We ran BEEF-vdW on neutral calcium on the zirconium site (CaZr) in orthorhombic CaZrF6 (Cmme, #67) (relative to the pure elements, supercell of 32 atoms) (remark: doubtful: it includes the strain energy of another functional's geometry) and found that its formation enthalpy is 8.6 eV.

We ran r²SCAN on a neutral missing antimony atom (VSb) (site 3 of 3) in rhombohedral Ga6AlSb7 (R3, #146) (relative to the pure elements, supercell of 28 atoms) and found that its formation enthalpy is 3.5 eV.

We ran PBEsol on a neutral Ga vacancy in YbGa2Al2 (I4/mmm) (25-atom cell, from the pure elements) and found that its formation enthalpy is 0.6 eV.

When a neutral missing yttrium atom (VY) in tetragonal YZrN2 (P4/mmm, #123) (relative to the pure elements, supercell of 32 atoms) is calculated with mBEEF (remark: doubtful: it includes the strain energy of another functional's geometry), the formation enthalpy is 4.2 eV.

When a neutral missing platinum atom (VPt) in rhombohedral Sc4Pt2AgCu (R-3m, #166) (relative to the pure elements, supercell of 32 atoms) is calculated with MACE-MPA-0 (machine-learned potential), the formation enthalpy is 3.3 eV.

We ran r²SCAN on a neutral magnesium interstitial (Mg_i) in monoclinic MgCd2Se3 (Cm, #8) (relative to the pure elements, supercell of 24 atoms) and found that its formation enthalpy is 1.4 eV.

We ran r²SCAN on a neutral missing tungsten atom (VW) (16-fold site) in rhombohedral W4Ni9 (R-3m, #166) (Ni-rich environment, 52 atoms per supercell) and found that its formation enthalpy is 3.3 eV.

When a neutral missing zinc atom (VZn) (site 2 of 5) in tetragonal La2Zn7Ga (P-4m2, #115) (relative to the pure elements, supercell of 30 atoms) is calculated with r2SCAN+SOC, the formation enthalpy is 1.2 eV.

When a neutral Nb vacancy in Ba2TlNbO6 (R-3) (40-atom cell, from the pure elements) is calculated with r2SCAN+rVV10, the formation enthalpy is 17.8 eV.

When a neutral Hf-on-Al antisite (site 2 of 2) in Hf2ZrRhAu2Al3 (Amm2) (36-atom cell, from the pure elements) is calculated with r²SCAN, the formation enthalpy is 1.4 eV.

We ran HSE06 on a neutral Cu vacancy in CuSnBi (F-43m) (24-atom cell, from the pure elements) (remark: doubtful: it includes the strain energy of another functional's geometry) and found that its formation enthalpy is 0.1 eV.

We ran r2SCAN+SOC on neutral hafnium on the copper site (HfCu) (site 4 of 4) in trigonal HfCu8In3 (P3m1, #156) (relative to the pure elements, supercell of 36 atoms) (remark: doubtful: it includes the strain energy of another functional's geometry) and found that its formation enthalpy is 1.2 eV.

We ran PET-OMAD-S (machine-learned potential) on neutral tin on the indium site (SnIn) in tetragonal Zr2InSn (P4/mmm, #123) (relative to the pure elements, supercell of 32 atoms) and found that its formation enthalpy is -0.1 eV.

When neutral phosphorus on the arsenic site (PAs) (site 1 of 3) in rhombohedral Al4PAs3 (R3m, #160) (relative to the pure elements, supercell of 32 atoms) is calculated with rSCAN (remark: doubtful: it includes the strain energy of another functional's geometry), the formation enthalpy is -0.2 eV.

When a neutral missing lead atom (VPb) in orthorhombic Pb2FeTaO6 (Amm2, #38) (relative to the pure elements, supercell of 30 atoms) is calculated with rMS-RPBEl (remark: not the ground state; doubtful: it includes the strain energy of another functional's geometry), the formation enthalpy is 1.9 eV.

We ran PBEsol on a neutral O interstitial in SrHfP2O8 (C2/m) (36-atom cell, from the pure elements) and found that its formation enthalpy is 1.7 eV.

We ran r2SCAN+D3(BJ) on neutral silver on the potassium site (AgK) in tetragonal KAgC2 (P4/mmm, #123) (relative to the pure elements, supercell of 32 atoms) (remark: doubtful) and found that its formation enthalpy is 3.1 eV.

We ran HSE06 on a neutral missing zinc atom (VZn) (site 2 of 3) in orthorhombic Ca6Zn5Sn (Immm, #71) (relative to the pure elements, supercell of 24 atoms) (remark: doubtful: it includes the strain energy of another functional's geometry) and found that its formation enthalpy is 0.6 eV.

We ran r²SCAN on a neutral missing carbon atom (VC) (next to 6 Mo) in trigonal CrMo3C2N2 (P3m1, #156) (relative to the pure elements, supercell of 32 atoms) and found that its formation enthalpy is 1.8 eV.

When a neutral missing platinum atom (VPt) in trigonal PtNiAgAl3 (P3m1, #156) (relative to the pure elements, supercell of 24 atoms) is calculated with r²SCAN, the formation enthalpy is 1.3 eV.

When a neutral Sr-on-Si antisite in SrSiO3 (Pm-3m) (40-atom cell, from the pure elements) is calculated with r2SCAN+rVV10, the formation enthalpy is 8.6 eV.

We ran PBEsol on a neutral missing tantalum atom (VTa) in trigonal TaWN (P3m1, #156) (relative to the pure elements, supercell of 27 atoms) (remark: doubtful) and found that its formation enthalpy is 0.8 eV.

When a neutral magnesium interstitial (Mg_i) in monoclinic Mg3Cd5S6Se2 (Cm, #8) (relative to the pure elements, supercell of 32 atoms) is calculated with LDA (remark: doubtful: it includes the strain energy of another functional's geometry), the formation enthalpy is 1.2 eV.

When a neutral Se vacancy (site 2 of 5) in Sn3GeS3Se5 (P3m1) (48-atom cell, from the pure elements) is calculated with LDA (remark: doubtful: it includes the strain energy of another functional's geometry), the formation enthalpy is 1.3 eV.